r2SCAN run on HfGe2O6 (P42/mnm) finished: largest principal value of the r2SCAN BTE lattice thermal conductivity tensor at 300 K = 12.05 W/(m K)
r²SCAN+rVV10 run on Rb3SbSe4 (Pnma), (210) surface finished: surface energy σ = 0.29 J/m2
r2SCAN run on GaFe3Si2(110) surface (P4/mmm, tetragonal), NSP calculation finished: work function φ = 4.84 eV
r²SCAN+U run on GaVO4 (gallium vanadate) (Cmcm, orthorhombic) finished: E_form = -2.26 eV per atom
PBEsol run on Zr2Y3N4(0001) surface (P-3m1, trigonal) finished: work function φ = 4.05 eV
PBEsol run on YGe2(010) surface (Cmmm, orthorhombic) finished: surface energy σ = 0.78 J/m2
anisotropic Eliashberg theory in r²SCAN run on Ag2CaGe2 (I4/mmm, tetragonal) finished: anisotropic Eliashberg Tc with the r2SCAN functional (incl. SOC correction, if any) = 0.0 K
Boltzmann equation in the hybrid HSE06 run on ordered InSb0.5As0.5 (P-4m2, tetragonal), temperature: 300 finished: average phonon broadening relative to mode frequency at 300 K from the BTE with the HSE06 hybrid functional = 1.00 %, wave-like tunneling fraction of κL at 300 K from the Boltzmann transport equation with HSE06 = 0.00 %
Boltzmann equation in r²SCAN run on ilmenite-type lithium metaarsenate finished: off-diagonal share of the lattice thermal conductivity at 300 K from r2SCAN Boltzmann transport = 1.95 %, max/min LTC anisotropy at 300 K (DFT-r2SCAN + BTE) = 3.91, κ_lat along the lowest-conductivity axis (T = 300 K, r²SCAN) = 7.30 W/(m K), r2SCAN BTE mode-averaged phonon linewidth normalized by frequency at 300 K = 1.50 %, directionally averaged lattice thermal conductivity κL at 300 K from the r2SCAN phonon BTE = 21.47 W/(m K)
r2SCAN run on MgCdZn2O4 (Pmn21) finished: magnetic moment = 0.00 μB per atom
an optimally tuned hybrid (PBE-based) run on YInSe2 (R-3m) finished: tuned amount of Fock exchange in the short range = 29.6 %, spread of the WF selected for tuning = 2.86 Å²
anisotropic Eliashberg theory in r²SCAN run on Ti2TaAlC2 (P63/mmc) finished: anisotropic Eliashberg Tc (r2SCAN) = 0.0 K
derived from HSE06, and from the Bethe-Salpeter equation (on r²SCAN's bands, from G0W0's gap), with any spin-orbit correction run on Cs3BiO3 (P213) finished: first bright exciton energy with spin-orbit correction = 3.83 eV
r2SCAN run on Al2GaC (P6_3/mmc, hexagonal) finished: volume = 13.3 Å3/atom
r²SCAN+rVV10 run on ordered Cd0.25Zn0.75Te (P-43m, cubic) finished: volume = 29.7 Å3/atom
strained cells' stresses (r²SCAN+rVV10) run on ordered ZnTe0.5Se0.5 (P-4m2, tetragonal), temperature: 300, bands: hse06, carriers: electrons, doping: 19 finished: longitudinal elastic constant supplied to AMSET = 95 GPa
r2SCAN run on Cu3AlS4 (I-42m) finished: bulk modulus B0 = 89 GPa
r2SCAN run on ZrNbHgC (P-3m1) finished: shear modulus G = 78 GPa, E-modulus = 198 GPa
r²SCAN+rVV10 run on ZrHf2N4(001) surface (Pnma, orthorhombic) finished: surface energy σ = 1.76 J/m2
HSE06 run on Bi2Mg2Ca (P-3m1, trigonal) finished: calculated Eg (direct) = 1.13 eV
a photodiode's simulation (drift-diffusion, with HSE06's gap and AMSET on r²SCAN's bands) run on MgO2 (Pa-3) (remark: for evenly absorbed light, since the calculation absorbs none) finished: PD bandwidth = 0.76 GHz, photocurrent density at saturation = 166.2 A/cm²
optB86b-vdW run on SiTe2 (R-3m) finished: density = 5.63 g/cm3, energy relative to competing phases = 79 meV atom⁻¹, density of states at the Fermi energy = 0.56 per eV per atom [lab value: SiTe2 (CdI2 type, P-3m1): density 4.39 g/cm³ (pycnometry)]
r²SCAN, from the optical spectrum run on RhRe3 (P6_3/mmc, hexagonal) finished: Drude plasma energy ħω_p = 5.99 eV
perturbation theory (r²SCAN) run on Cu2ZnGeTe2S2 (Pmn21) finished: ε∞ (AMSET input) = 9.9